Calculated properties

Q: What does r2SCAN meta-GGA give for beryllium (Be) (space group P6_3/mmc, no. 194) (pure shear stress on the (0001) plane in the [2-1-10] direction)?
A: The Be–Be distance for the most elongated Be–Be neighbor pair under 15.8% shear strain is 2.408 Å, the Be–Be distance for the most elongated Be–Be neighbor pair under 17.5% shear strain is 2.435 Å, the Be–Be distance for the most elongated Be–Be neighbor pair under 19.2% shear strain is 2.463 Å and the Be–Be distance for the most elongated Be–Be neighbor pair under 21% shear strain is 2.493 Å.